a-InGaZnO₄ model prepared by cooling at 270 K/ps, In atom (bonded to 5 O; 3.91 Å from the defect) at an O vacancy holding one H (charge -1; as H on metal; the missing O was bonded to 1 In, 1 Ga and 1 Zn; nearest metals Zn at 1.5 Å, Ga at 2.0 Å, In at 2.8 Å, In at 3.2 Å and Ga at 3.3 Å) / HSE06 on r²SCAN geometries (remark: such values missed their lab check, which had only other elements; a learned potential made the glass; it may ionize in a larger cell; metals trap two of the electrons, and in HSE06 such forms are almost never as stable as charge +1) / quadrupole coupling constant C_Q of ¹¹⁵In -264 MHz
Sn(NMe2)4 adsorbed on Si0.5Ge0.5(100)-(2×1), with one H on each dimer atom, coverage 0.82 per nm², intact / r²SCAN+rVV10 (remark: one random arrangement of the alloy; at best metastable, as a reacted form is lower in r2SCAN+rVV10) / deformation energy of the surface 0.01 eV / deformation energy of the adsorbate 0.03 eV / E_int between the deformed adsorbate and surface -0.70 eV / dispersion component of the adsorption energy from the nonlocal correlation functional -0.56 eV
t-phase Hf₀.₅Zr₀.₅O₂ (space group P42/nmc) with 6.25 cation% Si, clamped to the polar phase's (111) plane at -3% biaxial strain, in its own lowest orientation, one quasi-random Hf15Zr15Si2O64 cell / r²SCAN+rVV10 (remark: the tetragonal cell is distorted, and is tetragonal only on average) / O effective coordination number 3.0 / average bond length of O 2.068 angstrom
P substituting for S in free-standing monolayer 2H-WS₂ / HSE / equilibrium charge state at midgap -1 e / highest stable charge state 0.00 e / lowest accessible stable charge state q -1 e
IrAl in #221, Ti substituting for Ir (TiIr) / r²SCAN / defect relaxation volume (216-site supercell) 3.6 Å3 / distance from the point-defect atom to the closest aluminum atom 2.62 angstrom / net atomic charge of the Ti defect atom from Bader analysis 0.79 e / Ti defect site moment along the supercell's total magnetic moment 1.54 Bohr magnetons
3-atom palladium nucleus on the clean monoclinic HfO₂(1̄11) surface, lowest form found, unreacted with the surface / r²SCAN+rVV10 (remark: this method missed its lab check; this method wrongly makes the bulk metal magnetic) / energy per metal atom referenced to the bulk phase of the metal 1.66 eV
wurtzite GaN with Sc on 41.7% of the cation sites, stress-free, one quasi-random Ga28Sc20N48 cell, uniform polarization reversal through the layered hexagonal structure / r²SCAN+rVV10 / volume per cation site at the transition state 23.78 Å3 / lattice parameter ratio c/a of the transition-state structure 1.294 / calculated band-gap energy (at the transition state) 2.1 eV
rutile TiO₂ (221)[11̄0] symmetric tilt grain boundary / r²SCAN (remark: not checked against measurements; may depend on the cell's size) / γGB 1.045 J/m^2 / grain-boundary free volume per unit area 1.00 angstrom
cluster of 5 Ti atoms on Si(111) with each top Si atom bonded to one CH₃, lowest form found, unreacted with the surface / GGA-PBEsol (remark: the same calculation in r2SCAN+rVV10 missed its lab check; may include a change of the surface itself; rests on an intact structure that is metastable against reacting with the surface) / energy per metal atom referenced to the bulk phase of the metal 2.54 eV / cohesive energy per atom of the adsorbed cluster, including its bonding to the surface, vs. free atoms (positive = bound) 3.28 eV / energy to split into supported clusters of 3 and 2 atoms 2.85 eV
β-Si3N4(0001) with 6.0 OH and 6.0 NH per nm², HfCl4 adsorbed on a full inhibitor layer of (dimethylamino)trimethylsilane (bound by SiMe3(NMe2) + H* → SiC3H9* + C2H7N; 2.0 per nm²), 1.50 nm² cell, gas at 10 Pa / transition-state theory on ωB97M-V//r²SCAN+rVV10 (remark: not checked against measurements; the slab has a lower form; with estimated vibrations) / log₁₀ of the equilibrium fractional surface coverage of the undissociated molecule at 250 °C, reactions excluded -9.6
Ta(110) with 3.3×10¹⁴ cm⁻² Cl adsorbed on the terrace, etch step *TaCl3 + *Cl → TaCl4(g) (the Ta is an adatom, and takes Cl from the terrace), 1.23 nm² cell / RPBE//r²SCAN+rVV10 (remark: not checked against measurements; the open-shell product is less sure) / overall barrier including desorption (largest rise from any state to a later one) 2.68 eV
niobium disilicide in #180, silicon-on-niobium-site plus niobium monovacancy pair / r²SCAN + transition-state theory with r²SCAN vibrations (remark: this method missed its lab check on diffusion in compounds; a lower path may exist) / log10 of the basal-plane defect diffusion coefficient in cm²/s at 300 °C -39.5